Calculations on Sc2Au2SnSi (Pm) with r²SCAN yield an electrons per atom (filled shells, Sn 5p) of 3.3, a band centre from the valence band top (filled shells, Sn 5p) of -2.89 eV, an electrons per atom (filled shells, Si 3p) of 3.3 and a band centre from the valence band top (filled shells, Si 3p) of -3.00 eV.